ωB97M-V//r²SCAN+rVV10 gives butanal adsorbed on hydroxylated monoclinic ZrO2(-111), with 4.5 bridging OH per nm² (molecular adsorbate, areal density 0.75 nm⁻²) (remark: not checked against measurements; a bond of the surface opens) an adsorption energy (negative if bound) of -1.40 eV.
r²SCAN ΔSCF on r²SCAN+rVV10 geometries gives a B atom (bonded to 4 H and B) of intact adsorbed B2H6 on pristine NiSi(010) in the Pnma setting with b as the smallest lattice parameter (surface concentration Γ = 0.89 nm⁻²) (remark: not checked against measurements; the thin slab distorts; the surface is metastable, as it has a lower form; at best metastable, as a reacted form is lower; a bond of the surface opens) a vacuum-referenced B 1s binding-energy shift (work function of the adsorbate-free surface added) vs. gas-phase B2H6 (B bonded to 4 H and B) of -2.99 eV, a B 1s BE shift due to initial-state effects (reference: B attached to 4 H and one other B in an isolated B2H6 molecule, after addition of the work function of the surface without adsorbate) of 0.19 eV and a final-state contribution to the B 1s core-level shift relative to B bonded to 4 H and B in gas-phase B2H6 after adding the work function of the adsorbate-free surface of -3.18 eV.
PBEsol (partly with r²SCAN force constants) + T-matrix and Boltzmann transport gives interstitial As in BN (F-43m) (charge +3, no free-carrier scattering) (remark: the same calculation in r2SCAN missed its lab check on dopants that give free carriers; the defect's scattering is probably a little low) a 300 K lattice thermal conductivity at a defect density of 1E17 cm-3 of 861 W/mK, a phonon heat conductivity for 1 × 10¹⁸ defects per cubic centimetre at 300 K of 803 W/mK, a κL at 300 K with 1 × 10¹⁹ defects/cm³ of 562 W/mK and a phononic thermal conductivity at 300 K with 1 × 10²⁰ defects per cubic centimeter of 227 W/mK.
r²SCAN-D4//PBE0-D3(BJ) gives the gas-phase reaction GaH2(OEt) → GaH3 + MeCHO (remark: not checked against measurements) a ΔrH(298 K) of 131.3 kJ/mol.
r²SCAN+rVV10 gives the reaction C2H2(g) → C2H2* (addition to dangling bonds; one C atom bonds to each site) at two neighbouring rebonded atoms at a step's foot (bare Si and bare Si) on otherwise H-saturated Si(001)(2×1) containing rebonded SB steps (A = 4.73 nm² per surface cell) (remark: one of the step's bonds has already formed) a zero-point correction to E_ads before reaction of 0.04 eV.
r2SCAN predicts that a Ga atom (bonded to 4 O; 3.92 Å from the defect) at interstitial H (charge +1; as a hydroxyl; nearest metals In at 2.7 Å, Ga at 2.7 Å, In at 2.7 Å, Ga at 2.8 Å and In at 2.9 Å) in amorphous InGaO_x (In/Ga = 1/1) (remark: not checked against measurements; a learned potential made the glass; includes a lasting rearrangement of the glass; without the cell's charged background, about 0.2 eV higher per unit of positive charge; with the core hole its sign may differ) has an initial-state chemical shift of the Ga 1s binding energy from its mean in the defect-free film of 0.38 eV and a ΔEB(Ga 1s, initial state) with respect to the same site in the defect-free cell of 0.31 eV.
ωB97X-D3(BJ) gives the transition state for gas-phase ligand exchange between Rh(CH2CHCH2)3 and Al(C2H5)3 to give Rh(CH2CHCH2)2(C2H5) and Al(CH2CHCH2)(C2H5)2 (elementary reaction 1 of 2 in the spin-singlet route) an imaginary frequency ν‡ (absolute value) of 469 1/cm and a sum of Hirshfeld charges on the atoms of the first reactant of 0.17 e.
r2SCAN predicts that hydrogen interstitial (H_i) in a-In-Ga-Zn-O with In:Ga:Zn = 5:1:6 (structure 3, 162 atoms per cell, EF = EC, μ = ½E(H2)) (remark: a learned potential made the glass; not checked against measurements) has a formation energy E^f[X^q] of the lowest-energy site, q = +1 of -1.62 eV and an energy of formation at the most favourable site (charge -1, only the hydride included at -1) of 0.82 eV.
HSE06 on r²SCAN geometries gives an H atom (neighbours In at 2.09 Å (which has 5 O), In at 2.18 Å (5 O), In at 2.18 Å (5 O); nearest O at 2.39 and 2.59 Å) at an O vacancy holding two H (charge 0; as two H on metals; the missing O was bonded to 3 In and 1 Ga; nearest metals In at 2.2 Å, In at 2.2 Å, In at 2.2 Å, Ga at 2.3 Å and In at 3.1 Å) in amorphous indium gallium zinc oxide with an atomic ratio of In:Ga:Zn = 4:1:1 (remark: such values missed their lab check, which had only other elements; a learned potential made the glass) a NQCC C_Q for ²H of -0.017 MHz and a η (EFG) of 0.86.
RPBE gives a single Cu adatom on bare tetragonal W2N(001), of the β-Mo2N type (remark: the same calculation in r2SCAN+rVV10 missed its lab check on barriers; the surface is metastable, as it has a lower form) an Ed (hopping, easiest direction) of 0.861 eV and a hopping diffusion barrier along the second easiest direction of 0.874 eV.
RPBE ΔSCF on r²SCAN+rVV10 geometries predicts that an F atom (bonded to W; one of 3 alike) of intact adsorbed WF6 on pristine rhodium (111) substrate (surface concentration Γ = 1.01 nm⁻²) (remark: not checked against measurements) has a F 1s CLS vs. W-bonded F in gas-phase WF6 (WF of the adsorbate-free surface added) of -4.51 eV.
r²SCAN on r²SCAN+rVV10 geometries gives 2H-MoTe2 (P63/mmc) with Ta on 12.5% of the Mo sites (1.6×10²¹ cm⁻³) (bulk layered crystal, periodic array of neutral dopants, at the undoped r2SCAN+rVV10 lattice, no spin-orbit coupling) (remark: the same calculation in HSE06 missed its lab check) a calculated doping-induced band gap change between the host-like band edges of -0.049 eV.
r²SCAN+rVV10 predicts that a shorted MIM capacitor with a wurtzite Al0.67Sc0.33N(0001) dielectric and Pt(111) electrodes (8 cation planes thick, ordered alloy with zigzag chains of the rarer cation, fcc Pt strained to fit the film, single domain, with 1 N added for each outermost cation at its top interface, polarized away from the top interface, at the interface that the polarization points toward) (remark: not checked against measurements; an interface reacted) has a d_int (last cation plane of the film to first plane of the electrode) of 2.41 Å, an out-of-plane buckling of the electrode's atomic layer adjacent to the film of 0.13 Å, a Q_Bader/A of the electrode's nearer half of -5.17 e/nm², a mean Bader charge on the outermost nitrogen atoms of the film of -2.18 e and a maximum height of the film's N atoms above its outermost cation plane of -0.43 Å.
HSE06 ΔSCF on r²SCAN+rVV10 geometries gives a C atom (in CH3O3S; bonded to 3 H and S) of reacted MeSO3H (split into CH3O3S (on Si) and H (on N)) on amorphous Si3N4 surface with 4.3 NH2 and 4.3 NH groups per nm² (surface concentration Γ = 0.86 nm⁻²) (remark: its lab check passed, but had no case like this; one small patch, and a learned potential made the glass; the surface is metastable, as it has a lower form; other products may be lower) a BE(C 1s) relative to E_vac of the surface prior to adsorption (single-line experimental calibration) of 290.79 eV.
HSE06 on r²SCAN geometries predicts that an O atom (bonded to 4 Zn; 3.45 Å from the defect) at interstitial H (charge -1; as a hydroxyl; nearest metals Zn at 2.5 Å, Zn at 2.6 Å, Zn at 2.7 Å, Zn at 3.0 Å and Zn at 3.0 Å) in amorphous Ga-Zn oxide (Ga:Zn = 1:5) (remark: such values missed their lab check; a learned potential made the glass; it may ionize in a larger cell; metals trap two of the electrons, and in HSE06 such forms are almost never as stable as charge +1) has an electric quadrupole coupling constant C_Q of the O-17 nucleus of 2.12 MHz.
r²SCAN-D4//PBE0-D3(BJ) gives the gas-phase reaction Al(CH3)ClI → AlI + CH3Cl (remark: not checked against measurements) a heat of reaction, ΔH, at 298 K of 312.0 kJ/mol.
transition-state theory on rev-vdW-DF2//r²SCAN+rVV10 gives the reaction O-H* + MoO2Cl2 → O-MoO2Cl* + HCl at a full inhibitor layer of trimethoxy(phenyl)silane (bound by SiPh(OMe)3 + H* → SiC8H11O2* + CH4O; 2.1 per nm²) on amorphous SiO2 with 4.1×10¹⁴ OH/cm² (cell footprint 1.45 nm², gas pressure set to 10 Pa) (remark: not checked against measurements; one patch of a glass that a learned potential made; the slab has a lower form; with estimated vibrations) a lg(r_net / s⁻¹) per site, competing pathways excluded, T = 250 °C of -1.2, a lg(r_net / s⁻¹) per site, competing pathways excluded, T = 400 °C of -1.2 and a lg(r_net / s⁻¹) per site, competing pathways excluded, T = 550 °C of -1.1.
detailed balance with unit sticking on optB88-vdW//rev-vdW-DF2 predicts that the CH2CHCCH/Ir(211) adsorption system (remark: the same calculation in rev-vdW-DF2 missed its lab check on binding energies) has a log10 of the desorption rate constant in s⁻¹ at 200 °C of -22.0, a log10 of the desorption rate constant in s⁻¹ at 300 °C of -14.7 and a log10 of the desorption rate constant in s⁻¹ at 400 °C of -9.6.
r2SCAN predicts that a Zn atom (bonded to 4 O; 2.72 Å from the defect) at an O vacancy holding two H (charge +2; as one H on metal and a hydroxyl; the missing O was bonded to 1 In, 1 Ga and 1 Zn; nearest metals Zn at 1.9 Å, In at 2.1 Å, Ga at 2.7 Å, Zn at 3.4 Å and Zn at 3.4 Å) in InGaZnO4 in a low-density amorphous state at 5.53 g/cm³ (remark: not checked against measurements; a learned potential made the glass; without the cell's charged background, about 0.2 eV higher per unit of positive charge; with the core hole its sign may differ) has an initial-state chemical shift of the Zn 1s binding energy from its mean in the defect-free film of 0.10 eV and a ΔEB(Zn 1s, initial state) with respect to the same site in the defect-free cell of 0.44 eV.
CCSD(T)//ωB97X-D3(BJ) gives the gas-phase oxidative addition of HCl to IrCl3 to form IrHCl4 (remark: the same calculation in ωB97M-V missed its lab check on transition metals' reaction enthalpies; strong spin-orbit coupling is left out) a reaction enthalpy ΔHr (298 K) of -23.8 kJ/mol.
r2SCAN gives an O atom (bonded to 4 In; 3.46 Å from the defect) at interstitial H (charge -1; as H on metal; nearest metals In at 1.9 Å, In at 1.9 Å, In at 2.1 Å, In at 3.0 Å and In at 3.2 Å) in amorphous In-Zn oxide (In:Zn = 5:1) (remark: not checked against measurements; a learned potential made the glass; usually not the lowest form at this charge; without the cell's charged background, about 0.2 eV higher per unit of positive charge; with the core hole its sign may differ) an initial-state chemical shift of the O 1s binding energy from its mean in the defect-free film of -0.02 eV and a ΔEB(O 1s, initial state) with respect to the same site in the defect-free cell of -0.07 eV.
LDA on r²SCAN+rVV10 geometries predicts that the (Mn_Ti–V_O) defect associate at the 180° domain wall lying in the (100) plane of tetragonal PbTiO3 (pseudomorphic to SrTiO3 in a and b, two-site defect carrying charge 0 at (0.5, 0.5, 0.5) and (0.5, 0.5, 0) in the high-symmetry nonpolar cell, 1 per 65 Å² of DW, motion in the flat-wall approximation) (remark: not checked against measurements; the defect partly reverses its neighbours; the wall slides freely from some places; may not be converged with the cell's length) has a largest overall uphill energy for the domain wall to get past the defect, easier of the two directions of 0.505 eV and an overall DW propagation barrier across the defect site (harder direction) of 0.691 eV.
r²SCAN+rVV10 on rescaled rev-vdW-DF2 geometries predicts that titanium incorporated substitutionally at one site in the highest atomic plane of the stepped ruthenium (10-15) surface (remark: the same calculation in rev-vdW-DF2 missed its lab check on pure metals) has a Ti_Ru defect formation energy with chemical potentials from solid Ti and solid Ru of -1.73 eV and a segregation energy E_seg with respect to the same type of site at a depth of 3.9 Å (negative if this site is favoured) of -0.43 eV.
HSE06-D3(BJ)//r²SCAN+rVV10 predicts that the etch step *Ga + *OH + HI(g) → *Ga-I + H2O(g) (HI turning OH into H2O) on GaN(0001) with 75% of the surface Ga atoms terminated by OH and 25% by H2O (surface area of 1.05 nm² per cell) (remark: not checked against measurements; the polar slab has an unscreened field; the surface is metastable, as it has a lower form) has an energy of the separated products relative to the separated reactants of -0.88 eV.